Calculated properties

vacancy left by removing one Si atom from the Si-terminated (021) surface of C49 HfSi₂, without surface reconstruction | PBEsol + transition-state theory with r2SCAN vibrations (remark: the same calculation in r2SCAN missed its lab check on pure metals' adatoms; another, rearranged cut of this plane is lower; this ideal face wouldn't be stable in equilibrium) | log10 of the defect's own diffusion coefficient in cm²/s at 300 °C (across [100]): -16.5 | log10 of the surface mass-transport diffusivity δD in cm³/s at 100 °C (across [100], stoichiometric crystal): -41.3 | log10 of the surface mass-transport diffusivity δD in cm³/s at 300 °C (across [100], stoichiometric crystal): -30.2 | log10 of the surface mass-transport diffusivity δD in cm³/s at 400 °C (across [100], stoichiometric crystal): -27.1
the Al vacancy on Al-terminated D513 Cu2Al3(0001), ideal cut | r2SCAN + transition-state theory with r2SCAN vibrations (remark: this method missed its lab check on pure metals' adatoms; another, rearranged cut of this plane is lower; this ideal face wouldn't be stable in equilibrium) | log10 of the defect's own diffusion coefficient in cm²/s at 300 °C: -7.1 | log10 of the surface mass-transport diffusivity δD in cm³/s at 100 °C (stoichiometric crystal): -37.4 | log10 of the surface mass-transport diffusivity δD in cm³/s at 300 °C (stoichiometric crystal): -27.4 | log10 of the surface mass-transport diffusivity δD in cm³/s at 400 °C (stoichiometric crystal): -24.6
Ti_ads on Si-terminated C49-TiSi₂(010), ideal bulk truncation, energetically most favorable termination | r2SCAN + transition-state theory with r2SCAN vibrations (remark: this method missed its lab check on pure metals' adatoms; its lowest form is Si vacancy plus Ti on Si's site plus 2 × Si adatom; a lower path may exist; this ideal face wouldn't be stable in equilibrium) | log10 of the defect's own diffusion coefficient in cm²/s at 300 °C (across [100]): -10.1 | log10 of the surface mass-transport diffusivity δD in cm³/s at 100 °C (across [100], stoichiometric crystal): -33.2 | log10 of the surface mass-transport diffusivity δD in cm³/s at 300 °C (across [100], stoichiometric crystal): -25.5 | log10 of the surface mass-transport diffusivity δD in cm³/s at 400 °C (across [100], stoichiometric crystal): -23.3
ZrAl₃ in I4/mmm, no. 139, complex of one Zr atom on an Al site and one Al vacancy, Strukturbericht D0_23 | r2SCAN + transition-state theory with r2SCAN vibrations (remark: this method missed its lab check on diffusion in compounds) | log10 of the defect's own diffusion coefficient in cm²/s at 300 °C (in the basal plane): -14.2
TiSi in Pnma, interstitial Si | PBEsol + transition-state theory with r2SCAN vibrations (remark: the same calculation in r2SCAN missed its lab check on diffusion in compounds) | log10 of the defect's own diffusion coefficient in cm²/s at 300 °C (along c): -15.5
Al₃Pt₂ in P-3m1, no. 164, complex of one Pt atom on an Al site and one Al vacancy | r2SCAN + transition-state theory with r2SCAN vibrations (remark: this method missed its lab check on diffusion in compounds; its lowest form is 2 × Al vacancy plus Pt interstitial) | log10 of the defect's own diffusion coefficient in cm²/s at 300 °C (in the basal plane): -12.2
the Si vacancy on Si-terminated fluorite CoSi2(311), ideal cut, lowest-energy termination | r2SCAN + transition-state theory with r2SCAN vibrations (remark: this method missed its lab check on pure metals' adatoms; the vibrations may not be converged with the k-points; this ideal face wouldn't be stable in equilibrium) | log10 of the defect's own diffusion coefficient in cm²/s at 300 °C (along [0-11]): -7.4 | log10 of the surface mass-transport diffusivity δD in cm³/s at 100 °C (along [0-11], stoichiometric crystal): -23.1 | log10 of the surface mass-transport diffusivity δD in cm³/s at 300 °C (along [0-11], stoichiometric crystal): -19.1 | log10 of the surface mass-transport diffusivity δD in cm³/s at 400 °C (along [0-11], stoichiometric crystal): -18.0
adatom of aluminum on the Al–Rh-terminated (211) facet of RhAl in the CsCl structure, without surface reconstruction | PBEsol + transition-state theory with r2SCAN vibrations (remark: the same calculation in r2SCAN missed its lab check on pure metals' adatoms; this ideal face wouldn't be stable in equilibrium) | log10 of the defect's own diffusion coefficient in cm²/s at 300 °C (along [01-1]): -14.3
Rh vacancy on Si-terminated B20 RhSi(110), ideal bulk truncation, energetically most favorable termination | r2SCAN + transition-state theory with r2SCAN vibrations (remark: this method missed its lab check on pure metals' adatoms; a lower path may exist) | log10 of the defect's own diffusion coefficient in cm²/s at 300 °C (across [001]): -19.5 | log10 of the surface mass-transport diffusivity δD in cm³/s at 100 °C (across [001], stoichiometric crystal): -47.5 | log10 of the surface mass-transport diffusivity δD in cm³/s at 300 °C (across [001], stoichiometric crystal): -33.8 | log10 of the surface mass-transport diffusivity δD in cm³/s at 400 °C (across [001], stoichiometric crystal): -30.0
Al₂Cu in I4/mcm, no. 140, V_Cu-V_Al divacancy | r2SCAN + transition-state theory with r2SCAN vibrations (remark: this method missed its lab check on diffusion in compounds) | log10 of the defect's own diffusion coefficient in cm²/s at 300 °C (along c): -7.4
YAl₂ in Fd-3m, no. 227, interstitial aluminum | PBEsol + transition-state theory with r2SCAN vibrations (remark: the same calculation in r2SCAN missed its lab check on diffusion in compounds) | log10 of the defect's own diffusion coefficient in cm²/s at 300 °C: -4.7
VSi2 in P6222, interstitial Si | r2SCAN + transition-state theory with r2SCAN vibrations (remark: this method missed its lab check on diffusion in compounds) | log10 of the defect's own diffusion coefficient in cm²/s at 300 °C (along c): -8.9